Task: estimate the BEEF-vdW result for a neutral Mo vacancy (V_Mo) in Mo-Mn-Co compound MoMn₂Co (Fm-3m) (periodic cell with 32 atoms) (remark: doubtful).
Answer: density of states within about 0.4 eV of the Fermi level 0.725 states/eV per atom, spin polarisation near the Fermi level 21.98 %, net spin moment of the cell 41.79 μB and largest spin moment on one atom 2.473 μB

Q: What does HSE give for a neutral C vacancy (next to 6 Hf) in Hf5TaC2 (P3m1) (32-atom cell)?
A: The density of states within about 0.4 eV of the Fermi level is 0.594 states/eV per atom.

Task: estimate the r²SCAN result for W substituting for Cr (W_Cr) in La-Cr-Al compound La₂CrAl₃ (P6₃/mmc) (sublattice concentration 1/6).
Answer: density of states within about 0.4 eV of the Fermi level 0.588 states/eV per atom, spin polarisation near the Fermi level -3.46 %, net spin moment of the cell 15.26 μB and largest spin moment on one atom 3.705 μB

Q: What does r²SCAN give for a neutral Au-on-Ag antisite (Au_Ag) in Sr-Au-Ag-Zn compound SrAu₂AgZn₂ (P-3m1) (periodic cell with 36 atoms) (remark: doubtful)?
A: The density of states within about 0.4 eV of the Fermi level is 0.386 states/eV per atom.

Q: What does r²SCAN give for the Pd-Ni-Cu compound Pd₄NiCu₃ (P4/mmm)?
A: The density of states within about 0.4 eV of the Fermi level is 0.678 states/eV per atom, the spin polarisation near the Fermi level is -43.01 % and the largest spin moment on one atom is 1.126 μB.

Q: What does revTPSS give for francium tungsten fluoride (Fr₂WF₆) (Fm-3m) (remark: doubtful: the average over energy may be far from the value at the Fermi level itself, and can even change the other way)?
A: The density of states within about 0.4 eV of the Fermi level is 0.935 states/eV per atom.

Task: estimate the optPBE-vdW result for the Ti-Mn-Co-Pt compound TiMnCoPt (F-43m).
Answer: density of states within about 0.4 eV of the Fermi level 0.922 states/eV per atom, spin polarisation near the Fermi level -14.06 % and largest spin moment on one atom 3.501 μB

Q: What does GGA-PBEsol give for Mg substituting for Pb (Mg_Pb) in La-Pd-Pb compound LaPdPb (P31m) (sublattice concentration 1/9)?
A: The density of states within about 0.4 eV of the Fermi level is 0.481 states/eV per atom.